hexagonal boron nitride (space group P6̄m2) | LDA | electron effective mass m*: 0.84 mₑ
cubic CuRu₃ (space group Pm3̄m) | GGA-PBE (remark: doubtful: it includes the strain energy of another functional's geometry) | formation energy per atom: 0.39 eV/atom
PtCu3Al8 (space group C222), neutral Al-on-Cu antisite (site 2 of 3), 36-atom cell | GGA-PBEsol | average outward displacement of the defect's nearest neighbors: 0.072 angstrom | largest displacement of a host atom: 0.108 angstrom
orthorhombic ordered Sn₀.₅Si₀.₅O₂(010) surface (space group Cmmm), 12.9 Å film | GGA-PBEsol | CBM depth below vacuum: 5.77 eV
monoclinic ZrMo₃Se₃Te₅ (space group Pm), sheet, 1 layer | PBE+D3(BJ) | D(E) averaged from about 0.2 eV below to about 0.2 eV above E_F: 0.517 states/eV per atom
orthorhombic CsRb₆Na₅O₁₂ (space group Pmm2) | r²SCAN | formation energy per atom: -1.11 eV/atom
tetragonal lithium nickel oxide(001) surface (space group I4₁/amd), 6.3 Å film | GGA-PBE | average distance from each atom to its closest neighbor: 1.940 angstrom | vertical distance between the film's topmost and bottommost nuclei: 4.696 angstrom | minimum distance between any two atoms: 1.889 angstrom
orthorhombic Zn₂CdS₃ (space group Cmc2₁) | GGA-PBE | average distance from Zn to its 4 nearest neighbors: 2.362 angstrom
Cu5NiO8 (space group R-3m) | GGA-PBEsol (remark: doubtful: it includes the strain energy of another functional's geometry) | formation energy per atom: -0.58 eV/atom
trigonal PtSeTe (space group P3m1), neutral Te vacancy, 27-atom cell, from the pure elements | MACE-MPA-0 (machine-learned potential) (remark: doubtful: it relaxed to a cell whose proportions differ from the given one's by over 8%) | formation enthalpy: 1.64 eV
Cs2O (space group R-3m), (11-20) surface, 6.4 Å film | HSE06@PBE | VBM depth below vacuum: 3.30 eV
trigonal Ge₂As₂Te₅ (space group P3̄m1), Bi at the Ge position, 1 in 8 | LDA | computed gap between the highest occupied and lowest unoccupied levels: 0.000 eV
rhombohedral ordered In₀.₅Al₀.₅Sb (space group R3m), Sn at the Sb position (next to 3 Al and 1 In), 1 in 14 | GGA-PBEsol (remark: doubtful) | substitution energy: 0.73 eV
tetragonal CdTeMoO₆ (space group P4̄2₁m), sheet, 2 layers | GGA-PBEsol | computed bandgap: 2.86 eV [experimental value: bulk CdTeMoO6 (tetragonal, P-421m): band gap 3.59 eV]
orthorhombic tridymite (silica) (space group C222₁), (110) face, 4.4 Å film | HSE06@PBE | CBM depth below vacuum: 2.33 eV [experimental value: SiO2 (phase not stated): electron affinity 0.9 eV]
orthorhombic CSi₇ (space group Amm2), neutral Si vacancy (site 2 of 5), 32-atom cell, C-rich | LDA (remark: doubtful: it includes the strain energy of another functional's geometry) | formation enthalpy: 2.43 eV